Simulation summary

Crystal, Space group, System, Theory, Remark, Result
CuMnHfSe4(001) surface, "Imma, no. 74", "outermost layer Mn2Se4, subsurface Cu and, on the other side, outermost layer Cu, subsurface Hf2Se4", r²SCAN, -, mean specific surface energy 0.43 J m⁻²; isotropic part of the mean tensile surface stress 1.1 N/m
PdB2O4, "I-42d, no. 122", "Er-on-Pd substitution, 4a site at (0, 0, 0)", r2SCAN with HSE06 band edges, further charges may be stable, number of unpaired electrons outside 4f shells in charge state +1 0.00; number of unpaired electrons outside 4f shells in charge state 0 1
Tc3Se4I, "P21/c, no. 14", "Se vacancy, Wyckoff position 4e at (0.3, 0.6, 0.26)", HSE, -, (+/0) thermodynamic transition level above the valence band edge 0.33 eV; (+/0) thermodynamic transition level below the conduction band edge 1.12 eV
AgZnInTe3, "Cm, no. 8", -, r2SCAN+rVV10, -, volume per atom 31.6 Å^3/atom
CaCo3(P2O7)2, P21/c, "(10-1) surface, ending in half a plane of O over Co, O (out of PO), O, P (out of PO), half a plane of O and O, from the bulk band edges", HSE, -, conduction band minimum below the vacuum level 2.98 eV
MgCN2(10-11) surface, "P63/mmc, no. 194", "outermost layer half a plane of Mg, subsurface N, from the bulk band edges", r²SCAN, -, IP 4.70 eV
DyNiGa2(021) surface, "Cmcm, no. 63", "outermost layer Dy, subsurface Ga", r²SCAN, -, surface energy γ 1.46 J m⁻²
lisiguangite (BiCuPtS3), -, "S vacancy, 4a site at (0.24, 0.13, 0.91)", DD-RSH-CAM, -, (2+/0) thermodynamic transition level above the valence band edge 0.23 eV; (2+/0) thermodynamic transition level below the conduction band edge 1.11 eV
LaPdAs(10-10) surface, "P63/mmc, no. 194", "outermost layer PdAs, subsurface 2 La", r²SCAN, -, WF 4.01 eV
Ag2CdGeS4, Pmn21, "Ag migration by the vacancy mechanism, charge: 1, path: the easiest", HSE06 on a learned potential's paths, -, migration energy barrier 0.58 eV
ordered Hf0.5Zr0.5O2, "Pc, no. 7", "complex formed by a La-on-Hf substitution and a W-on-Hf substitution, chemically ordered alloy", r²SCAN, -, complex binding energy for (La(Hf)–W(Hf))^2+ from La(Hf)^0 + W(Hf)^2+ (positive means attraction) 0.22 eV; complex binding energy for (La(Hf)–W(Hf))^+ from La(Hf)^- + W(Hf)^2+ (positive means attraction) 0.48 eV; complex binding energy for (La(Hf)–W(Hf))^0 from La(Hf)^- + W(Hf)^+ (positive means attraction) 0.32 eV; complex binding energy for (La(Hf)–W(Hf))^- from La(Hf)^- + W(Hf)^0 (positive means attraction) 0.06 eV; complex binding energy for (La(Hf)–W(Hf))^2- from La(Hf)^- + W(Hf)^- (positive means attraction) 0.02 eV
CuPS3, P42/mnm, -, r²SCAN, -, volume per atom 21.1 Å^3/atom